First-principles data

Nb2MoRu (P4/mmm); vdW-DF-cx; ΔH_f -0.24 eV per atom
Mg2Cd2Hg2TeS5 (#5), under uniaxial strain of +3% in the [010] direction; HSE; lowest zone-centre optic mode frequency (negative when imaginary) 23.73 cm^-1
MoAlN2 (#141); HSE; electronic DOS in a window of about ±0.2 eV centered on the Fermi energy 0.273 states/eV per atom
NbMoS3Se (#156); rVV10; electronic DOS in a window of about ±0.2 eV centered on the Fermi energy 0.526 states/eV per atom
NaCuHgHfSSe3 (#1); r²SCAN; calculated E_g^dir 0.903 eV
Hf4W (#87); vdW-DF3-opt1; average volume per atom 20.2 Å^3/atom
Mn2Fe7 (P-31m); r²SCAN (remark: not the ground state; doubtful); electronic DOS in a window of about ±0.2 eV centered on the Fermi energy 1.569 states/eV per atom
Li2GeSe3 (#9); DFT-LDA; average volume per atom 22.4 Å^3/atom
In3Ga5P2As6 (#160), sheared by +3.6% between the [1-100] and [0001] axes; r²SCAN (remark: without LO-TO splitting); ω_max(Γ) 363 cm^-1
AlN (#216), under uniaxial strain of +4.5% in the [001] direction; GGA-PBEsol; energy relative to the unstrained structure 12.63 meV per atom; applied uniaxial stress (σ > 0 for tension) 9.244 GPa
AlGa2PAs2 (I-4m2), +1% uniaxial strain along [100]; r²SCAN; average volume per atom 22.1 Å^3/atom
MgLaNi2P2 (P-3m1); vdW-DF-C09; ΔH_f -0.90 eV per atom
HfPdGa2 (#123); SCAN; electronic DOS in a window of about ±0.2 eV centered on the Fermi energy 0.392 states/eV per atom; average Fermi velocity 7.074 10⁵ m/s
La3CuGe3 (#44), biaxial ε_∥ = -1%, (001) plane; GGA-PBEsol; calculated energy gap 0.00 eV
VNiGa (#107), lattice fixed to that of VRuGa; r²SCAN; in-plane ρλ product 8.827 10⁻¹⁶ Ω m²; ρλ along the c-axis 10.34 10⁻¹⁶ Ω m²
Mg2SnPbS2Se2 (#8), +2% strain along the [001] axis, no transverse cell relaxation; GGA-PBEsol (remark: doubtful); average high-frequency dielectric constant 10.73; isotropically averaged refractive index n(λ → ∞) 3.276
BaMgPd2Zn2 (P-3m1), +0.5% biaxial strain in the (11-20) plane; GGA-PBEsol; lowest zone-centre optic mode frequency (negative when imaginary) 60.40 cm^-1
Sr2Ta2O7 (Cmcm), +1.12% shear strain between [100] and [001]; RS-DDH; calculated E_g^dir 5.165 eV [measured: unstrained Sr2Ta2O7 (Cmcm): band gap 4.55 eV (powder)]
SnGe (#53); GGA-PBEsol; electronic DOS in a window of about ±0.2 eV centered on the Fermi energy 0.107 states/eV per atom
Co2CuAl (#225); r²SCAN; total magnetic moment per atom 0.56 Bohr magnetons per atom
GeSiCSn (#156); GGA-PBEsol; average volume per atom 18.3 Å^3/atom
Ba2SbNbO6 (#12); r²SCAN+D3(BJ)-ATM (remark: doubtful); reciprocal of the direction-averaged inverse hole effective mass 0.307 m0
Fe3GaAl2 (P4/mmm); PET-OMat-S (machine-learned potential); single-crystal elastic constant C44 119.2 GPa; Poisson's ratio (Hill) 0.312; polycrystalline longitudinal sound velocity 6.229 km s⁻¹; polycrystalline transverse sound velocity 3.253 km s⁻¹; elastic Debye temperature θ_D 473.8 K
MgHg2ZnS4 (#160); vdW-DF-cx (remark: doubtful: it includes the strain energy of another functional's geometry); ΔH_f -0.68 eV per atom
BeZnSn2Sb3P (#1); GGA-PBEsol; average volume per atom 26.9 Å^3/atom
Li6TePo2 (#71); PET-MAD-S 1.6 (machine-learned potential); average volume per atom 24.4 Å^3/atom
Hf4InGeN2 (#187), lattice fixed to that of Hf4InSnN2; r²SCAN; electronic DOS in a window of about ±0.2 eV centered on the Fermi energy 0.364 states/eV per atom
PbSnTeSe (#11); mBEEF; calculated energy gap 0.44 eV
Cs2MgC2O6 (#166); MACE-MPA-0 (machine-learned potential); bulk elastic modulus 22 GPa
YPtAg (Cmcm); PET-OMat-S (machine-learned potential); G_Hill 33.61 GPa; modulus of elasticity (Hill average) 90.57 GPa; Poisson's ratio (Hill) 0.347; polycrystalline longitudinal sound velocity 3.705 km s⁻¹; polycrystalline transverse sound velocity 1.791 km s⁻¹; elastic Debye temperature θ_D 218.2 K
CdAlGaSe3Te (#1), biaxial ε_∥ = -1.5%, (100) plane; r²SCAN; longest Ga bond length in the first coordination shell 2.605 angstrom; strain perpendicular to the (100) plane 1.243 %
GeSSe (#24); rSCAN; conduction-band effective mass 0.68 m0